Computed values

According to r2SCAN+rVV10, the reaction Hf(OtBu)4 → Hf(OtBu)3* + OtBu* (Hf(OtBu)4 = tetrakis(tert-butoxo)hafnium) on clean C54-TiSi₂(001) surface (1.57 nm² supercell) (remark: not checked against measurements; the slab has a lower form) has a reaction energy before product desorption, relative to the separated reactants, with the surface annealed of -3.45 eV.

At the HSE06-D3(BJ)//r2SCAN+rVV10 level, the etch step (*Ge)SiH3 + H(g) → *Ge• + SiH4(g) (H• breaking the last Si-Ge back bond, from the Si side; once the site has reacted with 2 H2) on Si₀.₅Ge₀.₅(100)-(2×1) surface, each dimer atom capped by one H (site with one Si atom initially bonded to three H (1.48, 1.48, 1.49 Å) and one Ge (2.39 Å), 1.22 nm² surface cell) (remark: not checked against measurements; one random arrangement of the alloy) shows a reaction energy at infinite separation of both reactants and products of -1.31 eV.

According to rev-vdW-DF2, the reaction CH3C(CH)O* → CH3C(C)O* + H* on Mo(110) (remark: not checked against measurements) has a reaction energy at infinite separation of the adsorbed species of -0.32 eV.

At the rev-vdW-DF2 level, the reaction H2* → 2 H* on Ni/Si-terminated NiSi(111) precovered with 5.2 H per nm² (1.16 nm² cell) (remark: not checked against measurements; the layer rearranges into a higher form than its reference, and a lower one may exist; the search may have missed a lower arrangement of the layer) shows a reaction energy at infinite separation of the adsorbed species of 0.09 eV.

At the r2SCAN+rVV10//rev-vdW-DF2 level, the reaction CNH* → CN* + H* on Ru(10-15) (remark: not checked against measurements) shows a reaction energy at infinite separation of the adsorbed species of -0.26 eV.

At the optB88-vdW//r2SCAN+rVV10 level, the reaction RuO4 → RuO3* + O* at a full inhibitor layer of aniline (bound by aniline → C6H6N* + ½ H2; 5.4 per nm²), less one molecule per cell, on clean Cu(111) surface (1.48 nm² supercell) (remark: not checked against measurements) shows a reaction energy before product desorption, relative to the separated reactants of -1.50 eV.

At the r2SCAN+rVV10 level, the reaction Ru(dmbd)(CO)3 → Ru(dmbd)(CO)2* + CO (Ru(dmbd)(CO)3 = tricarbonyl(2,3-dimethylbutadiene)ruthenium) on SiOCH, modeled as methylated amorphous SiO₂ with 2.8 Si-CH₃ and 1.4 OH per nm² (1.45 nm² supercell) (remark: not checked against measurements; one patch of a glass that a learned potential made; the slab may have a lower form) shows a reaction energy before product desorption, relative to the separated reactants of 0.67 eV, a reaction energy including product desorption, relative to the separated reactants of 1.06 eV and a byproduct desorption energy, E_des of 0.39 eV.

At the rev-vdW-DF2 level, the reaction cyclo[C(CH2)CHCHCHCH]* → cyclo[C(CH2)CCHCHCH]* + H* on Si-terminated PtSi(011) (axes b < a < c) (remark: not checked against measurements) shows a reaction energy at infinite separation of the adsorbed species of 0.45 eV.